When VSnGe (space group P3112) is calculated with MS1, the net spin moment is 0.32 μB per atom.

When MnCdNi₂ (space group I4/mmm) (with the lattice vectors of MnCdAl₂) is calculated with HSE12s, the net spin moment is 0.49 μB per atom.

When orthorhombic SrCuO₂ (uniaxial [010] strain of -1%) is calculated with LDA, the net spin moment is 0.00 μB per atom.

We ran r2SCAN on Fe₂NiPd (space group P4/nmm) and found that its net spin moment is 1.79 μB per atom.

We ran r2SCAN on HgVF₅ (space group C2/c) and found that its net spin moment is 0.00 μB per atom.

When KV₂Br₆ (space group P3̄1m) (collinear AFM, moments changing sign from one (0001) plane to the next) is calculated with r2SCAN, the net spin moment is 0.00 μB per atom.

When La2Fe4RhB4 (space group Fmmm) is calculated with mBEEF, the net spin moment is 0.32 μB per atom.

When Mn₄FePtNi₄ (space group P4mm) ((001)-plane biaxial strain: +1.6%) is calculated with PBEsol, the net spin moment is 1.92 μB per atom.